Formula & Symmetry & System & Functional & Remark & ⁴⁷Ti anisotropic hyperfine coupling b (A∥ = a + 2b) [MHz] \\
\hline
monoclinic HfO$_{2}$ & P2$_{1}$/c, no. 14 & Ti–S defect pair (Ti$_\text{Hf}$–S$_\text{O}$), charge -1, spin 1/2, on the O site with 3 Hf at a mean 2.08 Å, about C1 symmetry, nucleus: Ti with 5 O at 1.91 to 2.20 Å and 1 S at 2.31 Å, part of the defect and with the most spin & r²SCAN on HSE06 geometries & transition-metal guests' couplings missed their lab check; the orbital term is left out, and may be large; in a test radical the isotropic part was over 25% off the all-electron value & 15.1 \\